DFT results

formula; space group; method; intraband plasma frequency [eV]; RMS Fermi velocity [×10⁵ m/s]; ρλ [×10⁻¹⁶ Ω m²]; lowest plasma frequency ωp [eV]; plasma frequency along the direction where it is highest [eV]; best-axis ρλ [×10⁻¹⁶ Ω m²]
Ca2NiSi3; Fmmm; r2SCAN; 3.28; 4.69; 22.5; 2.16; 3.93; 16.2